We ran r²SCAN on MoB₃ in R3̄m and found that its λ × mean-squared phonon energy from r2SCAN (SOC correction included, if any) is 1008 meV² and its r2SCAN logarithmically averaged phonon energy ħω_log, with the spin-orbit coupling correction if any is 47.9 meV.

When Hf₄TaN₄ in I4/m is calculated with Eliashberg theory (on r²SCAN's linear response, with PBEsol's spin-orbit correction), the λ × mean-squared phonon energy from r2SCAN (SOC correction included, if any) is 754 meV² and the r2SCAN logarithmically averaged phonon energy ħω_log, with the spin-orbit coupling correction if any is 25.4 meV.

When Pd₃S in Cmcm is calculated with r²SCAN, the λ × mean-squared phonon energy from r2SCAN (SOC correction included, if any) is 72 meV² and the r2SCAN logarithmically averaged phonon energy ħω_log, with the spin-orbit coupling correction if any is 12.6 meV.

We ran r²SCAN on TiAl₃ in I4/mmm and found that its λ × mean-squared phonon energy from r2SCAN (SOC correction included, if any) is 158 meV² and its r2SCAN logarithmically averaged phonon energy ħω_log, with the spin-orbit coupling correction if any is 30.5 meV.